Calculated properties

DD-PBE0 on HSE06 geometries predicts that Al at a substitutional site adjacent to S at a substitutional site in Ge (at the measured lattice, charge 0, spin 1/2, about C3v symmetry, nucleus: Ge with 4 Ge at 2.45 Å, 7.92 Å from the atom with the most spin, mean of 6 alike) (remark: the cell is far too small for this state; sensitive to the k-mesh; the isotropic part lacks core polarization) has an a_iso(⁷³Ge) of -12.4 MHz and an anisotropic ⁷³Ge hyperfine coupling constant b (A∥ = a + 2b) of -0.23 MHz.
PBEsol on HSE06 geometries predicts that an As atom occupying a Ge lattice site adjacent to an As atom occupying a Ge lattice site in argutite (GeO2) (charge +1, spin 1/2, about C2v symmetry, nucleus: Ge with 6 O at 1.86 to 1.91 Å, 3.44 Å from the atom with the most spin, mean of 2 alike) (remark: this charge is never the stable one; the isotropic part lacks core polarization) has an a_iso(⁷³Ge) of -23.9 MHz and an anisotropic ⁷³Ge hyperfine coupling constant b (A∥ = a + 2b) of -0.24 MHz.
PBEsol on HSE06 geometries gives a Ge-vacancy complex in cubic diamond (C) (charge +1, spin 1/2, about C2h symmetry, nucleus: Ge with 6 C at 2.02 to 2.04 Å, part of the defect, 2.02 Å from the atom with the most spin) (remark: the isotropic part lacks core polarization) an a_iso(⁷³Ge) of 26.8 MHz and an anisotropic ⁷³Ge hyperfine coupling constant b (A∥ = a + 2b) of -0.76 MHz.